Within HSE06, an H-containing Si vacancy near the interface of Si4O5N2 on (001) Si (3.4 Å into the Si from interface 1) (remark: one site in one model; a nearby site is lower; a lower state of another sort isn't counted; a broken-symmetry spin state; not checked against measurements) is found to have a passivation reaction energy (negative if exothermic) exchanging atoms with H2 molecules (Fermi level at mid-gap of Si) of -1.01 eV.

Within PBEsol, the band of the bend of CH bonded to two C and Ru (mixed with the C-C stretch of CH bonded to two C and Ru; the 3rd highest in wavenumber of 5 such; 3 modes per cell) at the reacting site after the step Si-H* + Ru(EtCp)(dmpd) → Si-Ru(EtCp)* + Hdmpd (dmpd = 2,4-dimethylpentadienyl) on Si(100)-(2×1)-H phase with all dimers doubly occupied as H–Si–Si–H (1.2 nm² cell) (remark: not checked against measurements; the product may have lower forms) is found to have an infrared intensity (per cell, field normal to the surface) of 17 km/mol.

Within r2SCAN+rVV10//rev-vdW-DF2, the reaction RuCl2(CO)3* → RuCl2(CO)2* + CO* on Al-terminated RuAl(100) precovered with 1.9 CH3CH(CH2)CH3 per nm² (1.07 nm² cell) (remark: the same calculation in rev-vdW-DF2 missed its lab check on clean surfaces' barriers) is found to have an energy of the transition state relative to the gas-phase reactant of -3.83 eV and an energy of the transition state less that on the clean surface, both relative to the gas of 0.07 eV.

Within r2SCAN+rVV10, a loss peak (mostly the rock of CH3 bonded to N; the lower in wavenumber of 2 such) in the infrared difference spectrum (after less before, reacting groups only, field normal to the surface, 20 cm-1 line width) of the step O-Hf(C5H5)(NMe2)(OH)* + H2O → O-Hf(C5H5)(OH)2* + HNMe2 (earlier: HfCp(NMe2)3 binds at O-H and loses NMe2 as HNMe2, then H2O replaces the grafted group's NMe2 with OH, releasing HNMe2) on α-cristobalite SiO2(101) surface with 4.9 single silanol groups per nm² (1.6 nm² cell) (remark: not checked against measurements; the product may have lower forms) is found to have an infrared intensity lost (per cell, as that of one line of the same height) of 3.7 km/mol.

Within r²SCAN, Zr diffusion by exchange with a vacancy in rhodium aluminide (#221) (on Al's site, paired with a vacancy of Al) (remark: not checked against measurements; activation energies built on it missed their lab check) is found to have a migration barrier (in all three dimensions) of 2.40 eV and a top of the highest hop in which the guest moves (above the lowest guest-vacancy pair) of 2.40 eV.

Within r²SCAN, α-Ga2O3:Sb (R-3c) with 1.56% of Ga replaced by Sb (6.5 × 10^20 cm^-3) (periodic array of neutral dopants, at the undoped r2SCAN lattice, no spin-orbit coupling) (remark: not checked against measurements) is found to have a theoretical mean energy of the impurity band in the gap (above the valence band edge) of 2.53 eV, a theoretical bottom of the impurity band in the gap (above the valence band edge) of 2.43 eV, a theoretical top of the impurity band in the gap (above the valence band edge) of 2.55 eV, a filling of the impurity band in the gap of 100 %, a share on Sb of the impurity band in the gap of 34 % and a share on Sb's neighbors of the impurity band in the gap of 52 %.

Within rev-vdW-DF2, F diffusion into the Co/Si-terminated CoSi(100) surface (the most weakly bound atom of an adsorbed layer of 5.1 F atoms/nm² (4 per cell), with the others left on the surface, from its most stable site up to 2.15 Å deep to that 2.15 to 4.3 Å deep) (remark: not checked against measurements; the saddle leads to a state with a displaced host atom; not the effective barrier, as the route passes a lower minimum that would trap the atom) is found to have an energy of the saddle point relative to the starting site (without zero-point energy) of 1.44 eV.

An O atom (neighbours Ga at 1.85 Å (which has 4 O), Ga at 1.86 Å (3 O), Zn at 1.99 Å (5 O); 2.97 Å from the defect) at an O vacancy holding one H (charge 0; as H on metal; the missing O was bonded to 1 Ga and 2 Zn; nearest metals Zn at 1.7 Å, Ga at 1.8 Å, Zn at 2.1 Å, Zn at 3.1 Å and Zn at 3.2 Å) in amorphous oxide with a metal composition of In:Ga:Zn = 1:1:4 was studied in HSE06 on r2SCAN geometries (remark: not checked against measurements; a learned potential made the glass; it may ionize in a larger cell; this form is never the stable one in HSE06), where its isotropic ¹⁷O hyperfine coupling equals -56.8 MHz, its principal ¹⁷O hyperfine value (smallest in size) equals -48.2 MHz, its principal ¹⁷O hyperfine value (middle in size) equals -48.5 MHz and its principal ¹⁷O hyperfine value (largest in size) equals -73.5 MHz.

Within HSE06 ΔSCF on r2SCAN+rVV10 geometries, a C atom (in C12H29N3Ta; bonded to N and 3 C) of the adsorbed product of the step O-H* + Ta(NtBu)(NEt2)3 → O-Ta(NtBu)(NEt2)2* + HNEt2 on OH-terminated m-HfO2(-111) (terminal OH: 2.3 nm⁻², bridging OH: 2.3 nm⁻²) (coverage 0.76 per nm²) (remark: its lab check passed, but had no case like this; the product may have lower forms) is found to have a core-level C 1s binding energy (from the vacuum level of the adsorbate-free surface, calibrated to one measured line) of 290.75 eV.

An O atom (bonded to 2 In, 1 Ga and 1 Zn; 2.72 Å from the defect) at interstitial H (charge +1; as a hydroxyl; nearest metals Zn at 2.3 Å, In at 2.6 Å, In at 2.6 Å, In at 2.6 Å and In at 3.0 Å) in amorphous oxide with a metal composition of In:Ga:Zn = 3:1:1 was studied in r²SCAN (remark: such values missed their lab check; a learned potential made the glass; the structure isn't a minimum in HSE06; includes a lasting rearrangement of the glass), where its quadrupole coupling C_Q of ¹⁷O equals 2.12 MHz and its field-gradient asymmetry η equals 0.79.

BH3/Pt(111) was studied in r2SCAN+rVV10//rev-vdW-DF2 (remark: the same calculation in rev-vdW-DF2 missed its lab check), where its adsorption energy (negative if bound) equals -2.82 eV.

Within transition-state theory on HSE06-D3(BJ)//r2SCAN+rVV10, the etch step Br2(g) → Br (on a further Ge and a further Ge) + Br (on the site's own Ge), with the surface's Ge-Ge parted, and Ge-F formed (the first reaction of Br2 near the Ge-Ge back bond of (*Ge)2GeF2; once the site has reacted with 1 F2) on F-Ge(100) surface (2×1, 1 F on each dimer atom) (1.28 nm² cell) (remark: r2SCAN+rVV10 missed its lab check on barriers; another bond may react more easily) is found to have a log10 of the rate of crossing the barrier in s⁻¹ (from the gas at 1 Torr, per free site, 25 °C) of -5.1, a log10 of the rate of crossing the barrier in s⁻¹ (from the gas at 1 Torr, per free site, 250 °C) of -2.2, a log10 of the rate of crossing the barrier in s⁻¹ (from the gas at 1 Torr, per free site, 600 °C) of -0.5, a log10 of the rate constant of crossing the barrier in s⁻¹ (from the adsorbed state, 25 °C) of 1.3, a log10 of the rate constant of crossing the barrier in s⁻¹ (from the adsorbed state, 250 °C) of 5.9 and a log10 of the rate constant of crossing the barrier in s⁻¹ (from the adsorbed state, 600 °C) of 8.3.